Crystal  Space group  Theory  Bulk modulus [GPa]
NaPd₆PuO₈  Pm-3  r²SCAN  171